According to r²SCAN, WCu₂Al₈ (C2/m) has an average volume per atom of 14.7 Å³ per atom.

At the r²SCAN level, Pt₃Ge (I4/mcm) (at 3 GPa) shows a dilatation ΔV/V of -1.286 %.

At the HSE06+BSE level, Ba₂Al₃GaO₈ (P3) shows a lowest direct exciton binding energy of 0.847 eV and a BSE refractive index at 589 nm of 1.771.

According to GGA-PBEsol, Fe₂PtPdNi₄ (P4/mmm) has an electronic density of states near the Fermi level (within about 0.2 eV) of 0.807 states/eV per atom, a spin polarisation near the Fermi level of -60.33 %, a largest single-site spin moment (m_max) of 3.014 μ_B, a magnetocrystalline anisotropy energy (positive for an easy axis) of 0.031 meV per atom, a magnetocrystalline anisotropy constant K (K > 0 for an easy axis) of 0.424 MJ/m³ and an orbital magnetic moment of the most magnetic element of 0.066 μ_B.

According to GGA-PBEsol, PdNi (Cmcm) (spins alternating (001) planes) has a magnetic moment of 0.00 Bohr magnetons per atom.

According to GGA-PBEsol, Mg₃HgS₄ (P-43m) has a calculated band-gap energy of 1.96 eV.

According to r²SCAN+rVV10, SnVS₂Se₂ (P-3m1) has a bulk modulus K of 36 GPa.

According to HSE, Hg₂Be₄SeTe₅ (P3m1) has a calculated Eg^dir of 0.775 eV.